La<sub>2</sub>Ag<sub>3</sub>AuSn<sub>4</sub> in P-4m2, no. 115
functional: r2SCAN
imaginary part of the interband dielectric function at 0.5 eV: 53
imaginary part of the interband dielectric function at 0.75 eV: 27
imaginary part of the interband dielectric function at 1 eV: 24
imaginary part of the interband dielectric function at 1.25 eV: 24
imaginary part of the interband dielectric function at 1.5 eV: 23
imaginary part of the interband dielectric function at 2 eV: 19

Sn<sub>4</sub>SbTe<sub>7</sub> in P-3m1, no. 164
functional: r2SCAN+rVV10
imaginary part of the interband dielectric function at 0.5 eV: 55
imaginary part of the interband dielectric function at 0.75 eV: 23
imaginary part of the interband dielectric function at 1 eV: 9.8
imaginary part of the interband dielectric function at 1.25 eV: 9.8
imaginary part of the interband dielectric function at 1.5 eV: 15
imaginary part of the interband dielectric function at 2 eV: 31

AgZn<sub>2</sub>Al<sub>2</sub> in R-3m, no. 166
functional: r2SCAN
imaginary part of the interband dielectric function at 0.5 eV: 78
imaginary part of the interband dielectric function at 0.75 eV: 129
imaginary part of the interband dielectric function at 1 eV: 111
imaginary part of the interband dielectric function at 1.25 eV: 90
imaginary part of the interband dielectric function at 1.5 eV: 54
imaginary part of the interband dielectric function at 2 eV: 24

CaY3Rh8 in R3m
functional: r2SCAN
imaginary part of the interband dielectric function at 0.5 eV: 56
imaginary part of the interband dielectric function at 0.75 eV: 65
imaginary part of the interband dielectric function at 1 eV: 58
imaginary part of the interband dielectric function at 1.25 eV: 52
imaginary part of the interband dielectric function at 1.5 eV: 53
imaginary part of the interband dielectric function at 2 eV: 20

Y<sub>5</sub>In<sub>2</sub>Si in Pbam, no. 55
functional: r2SCAN
imaginary part of the interband dielectric function at 3 eV: 10
imaginary part of the interband dielectric function at 5 eV: 6.4

Ba4PdSi3 in Pmm2
functional: r2SCAN
imaginary part of the interband dielectric function at 3 eV: 12
imaginary part of the interband dielectric function at 5 eV: 5.3

YAuGa<sub>5</sub> in P4/mmm, no. 123
functional: r2SCAN
imaginary part of the interband dielectric function at 3 eV: 14
imaginary part of the interband dielectric function at 5 eV: 6.8

La<sub>2</sub>Ir<sub>4</sub>ZnP<sub>3</sub> in P-4m2, no. 115
functional: r2SCAN
imaginary part of the interband dielectric function at 3 eV: 15
imaginary part of the interband dielectric function at 5 eV: 9.2

Sc3Mg2Cu in P4/mmm
functional: r2SCAN
imaginary part of the interband dielectric function at 3 eV: 7.3
imaginary part of the interband dielectric function at 5 eV: 8.2

ScTi2Ta in P4/mmm
functional: r2SCAN
imaginary part of the interband dielectric function at 3 eV: 14
imaginary part of the interband dielectric function at 5 eV: 9.8

Sr<sub>2</sub>Ir<sub>2</sub>Ge<sub>2</sub>B in C2/m, no. 12
functional: r2SCAN
imaginary part of the interband dielectric function at 0.5 eV: 18
imaginary part of the interband dielectric function at 0.75 eV: 15
imaginary part of the interband dielectric function at 1 eV: 15
imaginary part of the interband dielectric function at 1.25 eV: 13
imaginary part of the interband dielectric function at 1.5 eV: 17
imaginary part of the interband dielectric function at 2 eV: 10

CaYMg<sub>2</sub>Au<sub>4</sub> in P4/mmm, no. 123
functional: r2SCAN
imaginary part of the interband dielectric function at 0.5 eV: 88
imaginary part of the interband dielectric function at 0.75 eV: 45
imaginary part of the interband dielectric function at 1 eV: 22
imaginary part of the interband dielectric function at 1.25 eV: 12
imaginary part of the interband dielectric function at 1.5 eV: 7.0
imaginary part of the interband dielectric function at 2 eV: 5.6

Ag<sub>6</sub>Ga<sub>3</sub>Al<sub>2</sub> in R-3m, no. 166
functional: r2SCAN
imaginary part of the interband dielectric function at 3 eV: 7.6
imaginary part of the interband dielectric function at 5 eV: 4.5

La<sub>2</sub>Rh<sub>2</sub>Ir<sub>3</sub>B<sub>4</sub> in Fmmm, no. 69
functional: r2SCAN
imaginary part of the interband dielectric function at 3 eV: 14
imaginary part of the interband dielectric function at 5 eV: 9.9

W<sub>4</sub>Cr<sub>3</sub> in P6/mmm, no. 191
functional: r2SCAN
imaginary part of the interband dielectric function at 3 eV: 27
imaginary part of the interband dielectric function at 5 eV: 14

Pd₇AuTe₂ in I4/mmm
functional: r2SCAN
imaginary part of the interband dielectric function at 0.5 eV: 89
imaginary part of the interband dielectric function at 0.75 eV: 38
imaginary part of the interband dielectric function at 1 eV: 32
imaginary part of the interband dielectric function at 1.25 eV: 25
imaginary part of the interband dielectric function at 1.5 eV: 22
imaginary part of the interband dielectric function at 2 eV: 21

La2Co2Sn2C in C2/m
functional: r2SCAN
imaginary part of the interband dielectric function at 3 eV: 12
imaginary part of the interband dielectric function at 5 eV: 9.4

Sc<sub>4</sub>Ru<sub>3</sub>Cu in P4/mmm, no. 123
functional: r2SCAN
imaginary part of the interband dielectric function at 3 eV: 13
imaginary part of the interband dielectric function at 5 eV: 11

BaRh<sub>2</sub>GaP in I4mm, no. 107
functional: r2SCAN
imaginary part of the interband dielectric function at 0.5 eV: 23
imaginary part of the interband dielectric function at 0.75 eV: 26
imaginary part of the interband dielectric function at 1 eV: 19
imaginary part of the interband dielectric function at 1.25 eV: 18
imaginary part of the interband dielectric function at 1.5 eV: 19
imaginary part of the interband dielectric function at 2 eV: 13

Pt<sub>5</sub>Ag<sub>4</sub> in I4/mmm, no. 139
functional: r2SCAN
imaginary part of the interband dielectric function at 0.5 eV: 138
imaginary part of the interband dielectric function at 0.75 eV: 78
imaginary part of the interband dielectric function at 1 eV: 47
imaginary part of the interband dielectric function at 1.25 eV: 36
imaginary part of the interband dielectric function at 1.5 eV: 26
imaginary part of the interband dielectric function at 2 eV: 16

YVGe3 in P63/mmc
functional: r2SCAN
imaginary part of the interband dielectric function at 3 eV: 26
imaginary part of the interband dielectric function at 5 eV: 11

Yb<sub>4</sub>Ni<sub>6</sub>Al<sub>23</sub> in C2/m, no. 12
functional: r2SCAN
imaginary part of the interband dielectric function at 0.5 eV: 87
imaginary part of the interband dielectric function at 0.75 eV: 58
imaginary part of the interband dielectric function at 1 eV: 41
imaginary part of the interband dielectric function at 1.25 eV: 32
imaginary part of the interband dielectric function at 1.5 eV: 31
imaginary part of the interband dielectric function at 2 eV: 25

Sr<sub>2</sub>RhAgN in P4/mmm, no. 123
functional: r2SCAN
imaginary part of the interband dielectric function at 3 eV: 6.8
imaginary part of the interband dielectric function at 5 eV: 2.8

YCu<sub>9</sub>Ga<sub>2</sub> in I4<sub>1</sub>/amd, no. 141
functional: r2SCAN
imaginary part of the interband dielectric function at 3 eV: 9.7
imaginary part of the interband dielectric function at 5 eV: 6.8

LaCu3Al5 in Cmcm
functional: r2SCAN
imaginary part of the interband dielectric function at 0.5 eV: 61
imaginary part of the interband dielectric function at 0.75 eV: 58
imaginary part of the interband dielectric function at 1 eV: 42
imaginary part of the interband dielectric function at 1.25 eV: 39
imaginary part of the interband dielectric function at 1.5 eV: 39
imaginary part of the interband dielectric function at 2 eV: 27

CaNiGe in P4/nmm, no. 129
functional: r2SCAN
imaginary part of the interband dielectric function at 0.5 eV: 59
imaginary part of the interband dielectric function at 0.75 eV: 21
imaginary part of the interband dielectric function at 1 eV: 7.0
imaginary part of the interband dielectric function at 1.25 eV: 7.6
imaginary part of the interband dielectric function at 1.5 eV: 12
imaginary part of the interband dielectric function at 2 eV: 13

Cu3Ag2In8 in Cmmm
functional: r2SCAN
imaginary part of the interband dielectric function at 3 eV: 6.1
imaginary part of the interband dielectric function at 5 eV: 3.2

Ca<sub>2</sub>Pt<sub>2</sub>Ga<sub>3</sub>Sn in Cm, no. 8
functional: r2SCAN
imaginary part of the interband dielectric function at 0.5 eV: 47
imaginary part of the interband dielectric function at 0.75 eV: 34
imaginary part of the interband dielectric function at 1 eV: 30
imaginary part of the interband dielectric function at 1.25 eV: 23
imaginary part of the interband dielectric function at 1.5 eV: 19
imaginary part of the interband dielectric function at 2 eV: 16

BaAg6Au6 in Immm
functional: r2SCAN
imaginary part of the interband dielectric function at 3 eV: 5.0
imaginary part of the interband dielectric function at 5 eV: 5.2

TmAuAl in Pnma, no. 62
functional: r2SCAN
imaginary part of the interband dielectric function at 0.5 eV: 50
imaginary part of the interband dielectric function at 0.75 eV: 35
imaginary part of the interband dielectric function at 1 eV: 35
imaginary part of the interband dielectric function at 1.25 eV: 28
imaginary part of the interband dielectric function at 1.5 eV: 23
imaginary part of the interband dielectric function at 2 eV: 18

MgZr<sub>4</sub>Zn<sub>3</sub> in P4/mmm, no. 123
functional: r2SCAN
imaginary part of the interband dielectric function at 3 eV: 15
imaginary part of the interband dielectric function at 5 eV: 5.8

Ti<sub>2</sub>PdCu in P4/mmm, no. 123
functional: r2SCAN
imaginary part of the interband dielectric function at 3 eV: 13
imaginary part of the interband dielectric function at 5 eV: 9.8